HISS run on interstitial-type O defect near the boundary of a SiO₂ layer on Si₃N₄, 1.5 Å into the amorphous Si3N4 from interface 2, bonded to 3 Si at charge +2, bonded to 2 Si at charge -2 (remark: one site in one model; the glass itself may hold the carrier; includes a wider rearrangement of the stack; the defect moves or rebonds away from this site; the same calculation in HSE06 missed its lab check) finished: trap energy E_T − E_V for the +2/+1 transition, with respect to the a-Si₃N₄ valence band = 0.15 eV, trap energy E_T − E_V for the +1/0 transition, with respect to the a-Si₃N₄ valence band = 0.75 eV